DFT results

| Formula | Space group | System | lab value | Method | Remark | Result |
|---|---|---|---|---|---|---|
| PbZrDy | P4/nmm, No. 129 | - | - | r2SCAN | 4f moments left out; the magnetic order is undecided | largest atomic magnetic moment 0.09 μB; saturation magnetisation μ_0M_s 0.02 T; absolute spin polarisation at the Fermi level 16 %; FM stabilisation energy against the most favourable competing order 1 meV per magnetic atom |
| Ta$_2$YLa$_2$SbO$_{12}$ | C2/c, No. 15 | - | - | HSEsol | - | calculated band gap including spin-orbit coupling 5.13 eV; density ρ 7.43 g cm⁻³; signed distance to the hull of all other phases (positive above) 35 meV/atom |
| Al$_4$GeO$_8$ | C2/m, No. 12 | - | - | r2SCAN | - | atomic volume 9.9 Å³ per atom |
| CdCuSi$_3$Sb$_5$ | P1, No. 1 | temperature: 300 | - | r2SCAN+rVV10 | - | LTC in the direction of easiest heat flow at 300 K from the phonon Boltzmann equation at the r2SCAN level 8.63 W/mK; Tr(κ$_L$)/3 of the isotopically pure material at 300 K (BTE, r2SCAN functional) 8.33 W/mK; four-phonon (4ph) share of scattering among the phonons responsible for heat transport at 300 K from the Peierls–Boltzmann equation in r2SCAN 11.5 %; phonon mean-free-path at a normalised accumulated thermal conductivity of 0.5 at 300 K (Peierls–Boltzmann equation, r²SCAN) 266.8 nm; κ$_L$ along a at 300 K (BTE, r2SCAN) 8.51 W/mK; component of the lattice thermal conductivity tensor along b at 300 K (DFT-r2SCAN, BTE) 8.05 W/mK |
| Sc$_4$SbTe$_3$ | Pm$\bar{3}$m, No. 221 | - | - | r2SCAN+rVV10 | - | atomic volume 25.1 Å³ per atom |
| BeSiB$_2$N$_4$ | I$\bar{4}$2m, No. 121 | - | - | r2SCAN | - | density ρ 3.39 g cm⁻³; signed distance to the hull of all other phases (positive above) 175 meV/atom; atomization energy per atom 6.21 eV atom⁻¹ |
| Ga3O4 | Fd-3m | - | - | a learned potential, on a structure that the potential relaxed and DFT didn't | - | equilibrium volume V$_0$ from ML force field relaxation only (no DFT relaxation) 10.76 Å³ per atom; MLIP formation energy (MLIP-relaxed structure, no DFT relaxation) -1.920 eV atom⁻¹; MLIP energy above competing phases (MLIP-relaxed structure, no DFT relaxation) 250 meV/atom |
| B$_{22}$P$_3$S$_4$ | P$\bar{3}$m1, No. 164 | - | - | r2SCAN | without LO-TO splitting | highest Γ-point phonon frequency 1082 cm^-1 |
| Ta$_9$As | P4/nmm, No. 129 | - | - | r2SCAN+rVV10 | - | width of the photon-energy range with indefinite permittivity 0.00 eV; C* (CIE L*C*h) 2; L* value 72; CIELAB red–green component 2; b* (yellowness/blueness) -1; minimum ħω_p over polarizations 2.80 eV |
| In$_2$YNdO$_6$ | P31m, No. 157 | - | - | r2SCAN+rVV10 | - | formation energy -2.85 eV atom⁻¹ |
| Au3AsS3 | P-43m | - | - | r2SCAN+rVV10 | - | rigidity modulus 5 GPa; Young's modulus 13 GPa |
| Rb2LiBi | P63/mmc | temperature: 300 | - | Boltzmann equation in PET-MAD, on a structure that the potential relaxed and DFT didn't | - | average lattice thermal conductivity at 300 K from the Boltzmann transport equation with a machine-learned potential 0.89 W/mK; phonon thermal conductivity in the direction of highest conductivity at 300 K from Boltzmann transport calculations with an ML potential 1.06 W/mK; lattice thermal conductivity along the least conductive direction at 300 K (BTE, machine-learned potential) 0.81 W/mK; ratio of κ$_L$ along the most conductive direction to that along the least conductive at 300 K (Boltzmann transport, ML interatomic potential) 1.31; average lattice thermal conductivity without isotope scattering at 300 K from the Boltzmann transport equation with a machine-learned interatomic potential 0.90 W/mK; mean ratio of phonon linewidth to phonon frequency at 300 K from the Boltzmann equation with MLIP force constants 4.36 % |
| trigonal Mg$_3$Sb$_2$ | - | temperature: 900, bands: hse06, carriers: holes, doping: 19 | - | AMSET without the carriers' screening of phonons (r2SCAN's bands fitted to HSE06's, with spin-orbit coupling) | - | AMSET-predicted Seebeck coefficient α at n$_h$ = 10¹⁹ cm⁻³ and T = 900 K 204 μV/K; AMSET power factor S²σ at optimal hole doping at 900 K 7.7 μW/(cm K²); maximum p-type power factor along the best axis at 900 K from AMSET 10.3 μW/(cm K²); thermoelectric power factor (PF) anisotropy ratio, best/worst axis, with hole doping optimized for the best axis (AMSET, T = 900 K) 2.4; peak p-type ZT at 900 K with an assumed lattice thermal conductivity 0.42 |
| Bi$_2$AlRh$_3$ (10$\bar{1}$0) surface | P$\bar{6}$2m, No. 189 | - | - | r2SCAN | - | specific surface energy 0.76 J/m2 |
| SiC (901) surface | Pnnm, No. 58 | - | SiC (phase not stated): mean surface energy 2.8 J/m² (ceramic) | r2SCAN | - | specific surface energy 2.77 J/m2 |
| Zn7InCrSn3ON11 | Pmn21 | - | - | MS2 | - | density ρ 6.23 g cm⁻³ |